Calculated properties

Compound, Symmetry, Theory, Shear modulus [GPa], Young's modulus [GPa], Poisson ratio, Density [g/cm³], Hydrostatic bulk modulus [GPa], Universal anisotropy index
Rb2AgSbS4, P21/c, r2SCAN+rVV10, 11.3, 29.5, 0.30, 3.87, 24.8, 0.59